Calculated properties

compound & space group & system & theory & remark & result \\
\hline
In3 Te2 (11-20) surface & R-3m & slab thickness = 4.3 Å & vdW-DF3-opt1 & doubtful & density of states within about 0.2 eV of the Fermi energy 0.281 states/eV per atom \\
Al1 Ca1 Si1 & I4_1md & - & DFT (r2SCAN) & - & density of states within about 0.2 eV of the Fermi energy 0.326 states/eV per atom \\
Cu1 Fe1 Sb1 & - & film with its surfaces parallel to the (100) planes, thickness ≈ 8 Å, Mn substituted for the outermost Cu & DFT (PBEsol) & - & density of states within about 0.2 eV of the Fermi energy 0.592 states/eV per atom; spin polarization P close to the Fermi level -17.13 %; maximum local spin moment 3.658 μB \\
rutile MoO2 & P42/mnm & (110) surface, 10.4 Å film & hybrid DFT (HSE06) & - & density of states within about 0.2 eV of the Fermi energy 0.313 states/eV per atom \\
YAuCuIn & - & (110) film, about 10 Å thick & DFT-LDA & doubtful & density of states within about 0.2 eV of the Fermi energy 0.533 states/eV per atom \\
In1 Pt1 U1 (10-10) surface & P-62m & slab thickness = 6.3 Å & DFT (PBEsol) & - & density of states within about 0.2 eV of the Fermi energy 2.817 states/eV per atom; spin polarization P close to the Fermi level 68.75 %; maximum local spin moment 2.370 μB \\
Al4 Co1 Ir1 Rh2 (11-20) surface & R-3m & slab thickness = 8.3 Å & hybrid DFT (HSE06) & - & density of states within about 0.2 eV of the Fermi energy 0.260 states/eV per atom \\
Ba3 Ca1 Mg2 (101) surface & P4/mmm & slab thickness = 8.2 Å & hybrid DFT (HSE06) & - & density of states within about 0.2 eV of the Fermi energy 0.907 states/eV per atom \\
Ag1 Ir2 Mg6 & P-3m1 & - & r²SCAN+SOC & - & density of states within about 0.2 eV of the Fermi energy 0.405 states/eV per atom \\
Au1 Mg1 Pd1 Zn1 & F-43m & - & DFT (PBEsol) & - & density of states within about 0.2 eV of the Fermi energy 0.312 states/eV per atom; average Fermi velocity 11.13 10⁵ m/s; G_VRH 22.91 GPa; aggregate Young's modulus Y (VRH) 64.78 GPa; c11 127.4 GPa; c12 124.3 GPa \\
Ir1 Ni5 (10-10) surface & P-62m & slab thickness = 3.8 Å & DFT-LDA & - & density of states within about 0.2 eV of the Fermi energy 1.952 states/eV per atom; spin polarization P close to the Fermi level -39.62 %; maximum local spin moment 0.770 μB \\
Mn2TiSe4 & Cm & - & hybrid DFT (HSE06) & - & density of states within about 0.2 eV of the Fermi energy 0.074 states/eV per atom; spin polarization P close to the Fermi level 94.31 %; maximum local spin moment 4.545 μB \\
Cu2 Sc2 Sn1 (100) surface & P4/mbm & slab thickness = 3.5 Å & r²SCAN+SOC & - & density of states within about 0.2 eV of the Fermi energy 0.880 states/eV per atom \\
Cu6 Pt5 Zn1 (001) surface & Immm & slab thickness = 5.7 Å & r²SCAN+D3(BJ)+SOC & - & density of states within about 0.2 eV of the Fermi energy 0.548 states/eV per atom \\
La3Zn2Ga & Cmmm & - & DFT (PBEsol) & - & density of states within about 0.2 eV of the Fermi energy 1.075 states/eV per atom; G_VRH 24.53 GPa; aggregate Young's modulus Y (VRH) 63.84 GPa; Poisson's ratio (Hill) 0.301; longitudinal wave velocity of the polycrystalline aggregate 3.570 km/s; v_t (polycrystal) 1.905 km/s \\
gallium nitride & - & film with its surfaces parallel to the (110) planes, thickness ≈ 8 Å, In substituted for the outermost Ga & DFT (PBEsol) & - & density of states within about 0.2 eV of the Fermi energy 0.146 states/eV per atom \\